Simulation summary

Task: estimate the SevenNet-0 (machine-learned potential) result for Hf4CN2 (I4/mmm) (remark: without LO-TO splitting).
Answer: highest Γ-point phonon frequency 597 cm⁻¹

Task: estimate the BLYP result for orthorhombic Mg₂Cu₃O₅ (Imm2).
Answer: density of states within about 0.2 eV of the Fermi energy 0.776 states/eV per atom

Task: estimate the MACE-MPA-0 (machine-learned potential) result for Mg3Hg5O8 (Pm).
Answer: G_H 19.11 GPa, aggregate Young's modulus Y (VRH) 53.39 GPa, isotropic Poisson ratio (VRH) 0.397, aggregate compressional wave velocity V_P 3.758 km/s, transverse sound velocity v_t of the polycrystalline aggregate 1.555 km/s and Debye characteristic temperature from elastic data 208.7 K

Task: estimate the rVV10 result for Sn2SSe (Amm2).
Answer: first-shell Sn bond distance (max.) 3.020 Å